DFT results

free-standing (001) slab of tetragonal (P42/nmc) HfO2 with 6 cation layers, indices for (a, b, c) = (3.6, 3.6, 5.2) Å, 4 H2O(ads) per 25 Å² on each side | HSE06 on r2SCAN+rVV10 geometries (remark: not checked against measurements) | energy of the uncleaved crystal above the bulk monoclinic phase (space group P21/c): 154.7 meV per cation
a free-standing (111) film of 5 cation layers cut from polar orthorhombic (Pca21) ZrO2, polar axis c, with 1 H2O taken up on each face per 46 Å² cell | r2SCAN+rVV10 (remark: not checked against measurements) | energy of the uncleaved crystal above the bulk monoclinic phase (space group P21/c): 34.8 meV per cation
free-standing (110) slab of tetragonal (P42/nmc) Hf0.5Zr0.5O2 with 12 cation layers, indexing cell: 3.6 × 3.6 × 5.2 Å, cation order: alternating Hf/Zr planes, adsorbates: none | r2SCAN+rVV10 (remark: not checked against measurements) | energy of the uncleaved crystal above the bulk monoclinic phase (space group P21/c): 94.9 meV per cation